Computed values

Bi<sub>Cu</sub> in a sheet of CuO (5.56% Bi substitution) was studied in PBEsol+D3, where its near-Fermi-level density of states (DOS, window half-width ≈ 0.4 eV) equals 0.401 states/eV per atom.
W<sub>5</sub>Mo<sub>2</sub>C<sub>7</sub> (Cm) was studied in r²SCAN+D3(BJ), where its near-Fermi-level density of states (DOS, window half-width ≈ 0.4 eV) equals 0.160 states/eV per atom.
Within MS2, Ti<sub>3</sub>Ta<sub>3</sub>Al<sub>2</sub>C<sub>4</sub> (P3m1) is found to have a near-Fermi-level density of states (DOS, window half-width ≈ 0.4 eV) of 0.305 states/eV per atom.
Within r²SCAN+rVV10, B2 CoAl (Pm-3m) (remark: doubtful) is found to have a near-Fermi-level density of states (DOS, window half-width ≈ 0.4 eV) of 0.386 states/eV per atom.
Heusler Co<sub>2</sub>MnGa was studied in DFT-PBEsol, where its near-Fermi-level density of states (DOS, window half-width ≈ 0.4 eV) equals 0.648 states/eV per atom, its near-E<sub>F</sub> spin polarization equals 57.01 % and its maximum local spin moment equals 2.602 μB. In experiments on it, the ordered moment is 3 μB (L21, for Mn).
Within DFT-PBEsol, Hf substituting for Zr in ZrNbO4 (P-4m2) (1 in 4) (remark: doubtful) is found to have a near-Fermi-level density of states (DOS, window half-width ≈ 0.4 eV) of 0.504 states/eV per atom.
Ta<sub>5</sub>As<sub>4</sub> (I4/m) was studied in DFT-r2SCAN, where its near-Fermi-level density of states (DOS, window half-width ≈ 0.4 eV) equals 0.327 states/eV per atom.
Neutral V<sub>Al</sub> (site 2 of 2) in dhcp Al (48-atom supercell) was studied in DFT-PBEsol, where its near-Fermi-level density of states (DOS, window half-width ≈ 0.4 eV) equals 0.395 states/eV per atom.
Within DFT-PBE, Cr3Si-type Nb<sub>3</sub>Si (remark: doubtful) is found to have a near-Fermi-level density of states (DOS, window half-width ≈ 0.4 eV) of 1.028 states/eV per atom.
Within DFT-r2SCAN, MnFe3 (Pm-3m) (remark: doubtful) is found to have a near-Fermi-level density of states (DOS, window half-width ≈ 0.4 eV) of 1.532 states/eV per atom, a modulus of rigidity (Hill average) of 160.6 GPa, an isotropic Young's modulus in the Voigt–Reuss–Hill (VRH) scheme of 411.8 GPa, a Poisson's ratio from the Hill-averaged bulk and shear moduli of 0.282, a longitudinal wave velocity of the polycrystalline aggregate of 7.578 km/s and a polycrystalline transverse sound velocity of 4.176 km/s.
Hf<sub>4</sub>ZrC<sub>5</sub> (R-3m) was studied in DFT-PBEsol, where its near-Fermi-level density of states (DOS, window half-width ≈ 0.4 eV) equals 0.148 states/eV per atom.
Within DFT-PBEsol, CaF2-type CoSi<sub>2</sub> is found to have a near-Fermi-level density of states (DOS, window half-width ≈ 0.4 eV) of 0.362 states/eV per atom.
Within DFT-PBE, Si2CGe (P3m1) is found to have a near-Fermi-level density of states (DOS, window half-width ≈ 0.4 eV) of 0.193 states/eV per atom.
Ta2B (I4/mcm) was studied in DFT-r2SCAN, where its near-Fermi-level density of states (DOS, window half-width ≈ 0.4 eV) equals 0.413 states/eV per atom.
Within DFT-PBEsol, Nb5TeSeS2 (#8) is found to have a near-Fermi-level density of states (DOS, window half-width ≈ 0.4 eV) of 0.546 states/eV per atom and a ΔE<sub>mix</sub> vs. C2/m Nb<sub>5</sub>Se<sub>2</sub>S<sub>2</sub> and C2/m Nb<sub>5</sub>Te<sub>2</sub>S<sub>2</sub> of 6.394 meV atom⁻¹.
Neutral V<sub>Y</sub> (10-fold site) in Y<sub>2</sub>Pt<sub>2</sub>SiTe (R3m) (24-atom supercell) was studied in DFT-PBE, where its near-Fermi-level density of states (DOS, window half-width ≈ 0.4 eV) equals 0.310 states/eV per atom.